Simulation summary

With r2SCAN+rVV10, we obtain for Ga2EuSe2S2 [Cccm, no. 66] a Eu 5d orbital occupancy per atom of 1.2, a Eu 4f orbital occupancy per atom of 7.0, a barycentre of the filled part of the Eu 4f band referenced to the valence band edge Ev of -0.06 eV, a Ga 4s orbital occupancy per atom of 1.0, a barycentre of the filled part of the Ga 4s band referenced to the valence band edge Ev of -8.90 eV and a Ga 4p orbital occupancy per atom of 1.6. With r2SCAN, we obtain for MnRhAs2 [Pmn21] an As 4p orbital occupancy per atom of 3.6 and an occupied As 4p band center relative to the Fermi level of -4.21 eV. Calculations on InIr6La12 [Im-3, no. 204] with r2SCAN yield a La 5d orbital occupancy per atom of 2.1, an occupied La 5d band center relative to the Fermi level of -1.89 eV, a La 4f orbital occupancy per atom of 0.2, an occupied La 4f band center relative to the Fermi level of -1.76 eV, an Ir 5d orbital occupancy per atom of 8.0 and an occupied Ir 5d band center relative to the Fermi level of -2.60 eV. Calculations on Sn3Ru2Y3 [C2/m, no. 12] with r2SCAN yield a Sn 5p orbital occupancy per atom of 2.8 and an occupied Sn 5p band center relative to the Fermi level of -2.77 eV. Calculations on PdV3O9 [C2/c] with r2SCAN yield a Pd 4d orbital occupancy per atom of 7.9, a barycentre of the filled part of the Pd 4d band referenced to the valence band edge Ev of -3.58 eV, a V 3d orbital occupancy per atom of 2.9, a barycentre of the filled part of the V 3d band referenced to the valence band edge Ev of -4.48 eV, an O 2p orbital occupancy per atom of 4.7 and a barycentre of the filled part of the O 2p band referenced to the valence band edge Ev of -3.62 eV. Calculations on Sn3(BF4)F5 [P21/c] with r2SCAN+rVV10 yield a F 2p orbital occupancy per atom of 5.6 and a barycentre of the filled part of the F 2p band referenced to the valence band edge Ev of -4.21 eV. Calculations on RaSc2(SeO3)4 [P-1] with r2SCAN yield a Sc 3d orbital occupancy per atom of 1.2, a barycentre of the filled part of the Sc 3d band referenced to the valence band edge Ev of -3.14 eV, a Se 4p orbital occupancy per atom of 2.1, a barycentre of the filled part of the Se 4p band referenced to the valence band edge Ev of -4.75 eV, an O 2p orbital occupancy per atom of 4.9 and a barycentre of the filled part of the O 2p band referenced to the valence band edge Ev of -2.51 eV. With r2SCAN, we obtain for PdCr [Pnma, no. 62] a Cr 3d orbital occupancy per atom of 4.9, an occupied Cr 3d band center relative to the Fermi level of -1.77 eV, a Pd 4d orbital occupancy per atom of 9.3 and an occupied Pd 4d band center relative to the Fermi level of -3.23 eV. Calculations on GaFeCu2 [P4/mmm, no. 123] with r2SCAN yield a Ga 4p orbital occupancy per atom of 2.7 and an occupied Ga 4p band center relative to the Fermi level of -4.11 eV. Calculations on SnAu2Cs2S4 [Fddd, no. 70] with r2SCAN+rVV10 yield a Cs 5p orbital occupancy per atom of 6.0, a barycentre of the filled part of the Cs 5p band referenced to the valence band edge Ev of -7.61 eV, an Au 5d orbital occupancy per atom of 9.6, a barycentre of the filled part of the Au 5d band referenced to the valence band edge Ev of -2.62 eV, a Sn 5s orbital occupancy per atom of 1.2 and a barycentre of the filled part of the Sn 5s band referenced to the valence band edge Ev of -7.91 eV. Calculations on Ga6Ti5Sc [C2/m, no. 12] with r2SCAN yield a Ga 4p orbital occupancy per atom of 2.4 and an occupied Ga 4p band center relative to the Fermi level of -3.18 eV. With r2SCAN, we obtain for AgPt9Mn2 [P4/mmm, no. 123] a Mn 3d orbital occupancy per atom of 5.5, an occupied Mn 3d band center relative to the Fermi level of -2.91 eV, a Pt 5d orbital occupancy per atom of 9.0, an occupied Pt 5d band center relative to the Fermi level of -3.34 eV, an Ag 4d orbital occupancy per atom of 9.8 and an occupied Ag 4d band center relative to the Fermi level of -4.52 eV. With r2SCAN, we obtain for ZnMgLaGe2 [I-4m2, no. 119] a Ge 4s orbital occupancy per atom of 1.5, an occupied Ge 4s band center relative to the Fermi level of -8.71 eV, a Ge 4p orbital occupancy per atom of 3.5 and an occupied Ge 4p band center relative to the Fermi level of -2.84 eV. With r2SCAN+U, we obtain for CeCs2Br5 [Pnma, no. 62] a Cs 5p orbital occupancy per atom of 6.0, a barycentre of the filled part of the Cs 5p band referenced to the valence band edge Ev of -7.42 eV, a Ce 5d orbital occupancy per atom of 1.6, a Ce 4f orbital occupancy per atom of 1.2, a barycentre of the filled part of the Ce 4f band referenced to the valence band edge Ev of -0.15 eV and a Br 4p orbital occupancy per atom of 5.5. With r2SCAN+rVV10, we obtain for C9H7NOS2 [P21/c] a N 2p orbital occupancy per atom of 3.3, a barycentre of the filled part of the N 2p band referenced to the valence band edge Ev of -6.64 eV, a S 3p orbital occupancy per atom of 4.0 and a barycentre of the filled part of the S 3p band referenced to the valence band edge Ev of -2.20 eV. With r2SCAN, we obtain for Ta3Zr [Cmmm, no. 65] a Zr 4d orbital occupancy per atom of 3.2, an occupied Zr 4d band center relative to the Fermi level of -1.40 eV, a Ta 5d orbital occupancy per atom of 4.0 and an occupied Ta 5d band center relative to the Fermi level of -1.67 eV. Calculations on orthorhombic CoMnSi with r2SCAN yield a Mn 3d orbital occupancy per atom of 5.7, an occupied Mn 3d band center relative to the Fermi level of -2.98 eV, a Co 3d orbital occupancy per atom of 8.0, an occupied Co 3d band center relative to the Fermi level of -2.37 eV, a Si 3p orbital occupancy per atom of 3.2 and an occupied Si 3p band center relative to the Fermi level of -4.45 eV. Calculations on Au3Rb2CsP2 [R-3m, no. 166] with r2SCAN+rVV10 yield a Cs 5p orbital occupancy per atom of 6.0, a barycentre of the filled part of the Cs 5p band referenced to the valence band edge Ev of -9.47 eV, a Rb 4p orbital occupancy per atom of 6.0, a barycentre of the filled part of the Rb 4p band referenced to the valence band edge Ev of -11.83 eV, an Au 5d orbital occupancy per atom of 9.7 and a barycentre of the filled part of the Au 5d band referenced to the valence band edge Ev of -3.74 eV. With r2SCAN, we obtain for Pd2Sc5As [I4/mcm, no. 140] a Sc 3d orbital occupancy per atom of 1.8, an occupied Sc 3d band center relative to the Fermi level of -1.71 eV, a Pd 4d orbital occupancy per atom of 9.3, an occupied Pd 4d band center relative to the Fermi level of -3.84 eV, an As 4s orbital occupancy per atom of 1.6 and an occupied As 4s band center relative to the Fermi level of -11.46 eV. With r2SCAN, we obtain for BiVO4 [C2] an O 2p orbital occupancy per atom of 4.8 and a barycentre of the filled part of the O 2p band referenced to the valence band edge Ev of -2.01 eV. With r2SCAN+rVV10, we obtain for YbOBr [P4/nmm, no. 129] a Br 4p orbital occupancy per atom of 5.3 and a barycentre of the filled part of the Br 4p band referenced to the valence band edge Ev of -1.74 eV. Calculations on Nb2Ag2BaO7 [Imm2, no. 44] with r2SCAN yield an Ag 4d orbital occupancy per atom of 9.8, a barycentre of the filled part of the Ag 4d band referenced to the valence band edge Ev of -2.10 eV, a Ba 5p orbital occupancy per atom of 5.9, a barycentre of the filled part of the Ba 5p band referenced to the valence band edge Ev of -10.23 eV, a Nb 4d orbital occupancy per atom of 2.6 and a barycentre of the filled part of the Nb 4d band referenced to the valence band edge Ev of -3.91 eV. Calculations on SnAg2Te3 [Cmc21, no. 36] with r2SCAN+rVV10 yield an Ag 4d orbital occupancy per atom of 9.9, a barycentre of the filled part of the Ag 4d band referenced to the valence band edge Ev of -4.05 eV, a Sn 5s orbital occupancy per atom of 1.4, a barycentre of the filled part of the Sn 5s band referenced to the valence band edge Ev of -8.37 eV, a Sn 5p orbital occupancy per atom of 2.2 and a Te 5s orbital occupancy per atom of 1.8. Calculations on FeMnB2 [Pmn21, no. 31] with r2SCAN yield a Mn 3d orbital occupancy per atom of 5.8, an occupied Mn 3d band center relative to the Fermi level of -2.91 eV, a Fe 3d orbital occupancy per atom of 6.7, an occupied Fe 3d band center relative to the Fermi level of -3.22 eV, a B 2p orbital occupancy per atom of 2.7 and an occupied B 2p band center relative to the Fermi level of -5.64 eV. Calculations on Rb2HgZn3F12 [P21/m] with r2SCAN yield a F 2p orbital occupancy per atom of 5.7 and an occupied F 2p band center relative to the Fermi level of -2.54 eV. With r2SCAN+rVV10, we obtain for N2H20B12 [Fm-3, no. 202] a N 2p orbital occupancy per atom of 4.2, a barycentre of the filled part of the N 2p band referenced to the valence band edge Ev of -7.44 eV, a H 1s orbital occupancy per atom of 0.7, a barycentre of the filled part of the H 1s band referenced to the valence band edge Ev of -3.52 eV, a B 2p orbital occupancy per atom of 2.4 and a barycentre of the filled part of the B 2p band referenced to the valence band edge Ev of -1.97 eV. With r2SCAN+rVV10, we obtain for CuNb4C2S4 [P3m1] a Cu 3d orbital occupancy per atom of 9.7, an occupied Cu 3d band center relative to the Fermi level of -3.12 eV, a Nb 4d orbital occupancy per atom of 4.0, a C 2p orbital occupancy per atom of 3.2, an occupied C 2p band center relative to the Fermi level of -4.59 eV and a S 3p orbital occupancy per atom of 4.5. With r2SCAN, we obtain for Ru2Ag2O7 [Fd-3m, no. 227] an Ag 4d orbital occupancy per atom of 9.5, an occupied Ag 4d band center relative to the Fermi level of -2.69 eV, a Ru 4d orbital occupancy per atom of 5.6, an occupied Ru 4d band center relative to the Fermi level of -4.45 eV, an O 2p orbital occupancy per atom of 4.8 and an occupied O 2p band center relative to the Fermi level of -3.72 eV. Calculations on MgScCa2O [P4/mmm, no. 123] with r2SCAN yield a Sc 3d orbital occupancy per atom of 1.8, an occupied Sc 3d band center relative to the Fermi level of -1.86 eV, an O 2p orbital occupancy per atom of 5.2 and an occupied O 2p band center relative to the Fermi level of -5.56 eV. With r2SCAN, we obtain for Cd2LiK3F9 [P-3m1, no. 164] a K 3p orbital occupancy per atom of 6.0, an occupied K 3p band center relative to the Fermi level of -10.48 eV, a Cd 4d orbital occupancy per atom of 9.8, an occupied Cd 4d band center relative to the Fermi level of -5.56 eV, a F 2p orbital occupancy per atom of 5.7 and an occupied F 2p band center relative to the Fermi level of -1.79 eV. Calculations on AgAs2F12 [P-1, no. 2] with r2SCAN+rVV10 yield an Ag 4d orbital occupancy per atom of 9.3, a barycentre of the filled part of the Ag 4d band referenced to the valence band edge Ev of -1.89 eV, an As 4s orbital occupancy per atom of 0.6, a barycentre of the filled part of the As 4s band referenced to the valence band edge Ev of -9.20 eV, an As 4p orbital occupancy per atom of 0.9 and a barycentre of the filled part of the As 4p band referenced to the valence band edge Ev of -5.36 eV. With r2SCAN, we obtain for Ni2FeBa2N2 [Cmce, no. 64] a N 2p orbital occupancy per atom of 4.5 and an occupied N 2p band center relative to the Fermi level of -4.71 eV.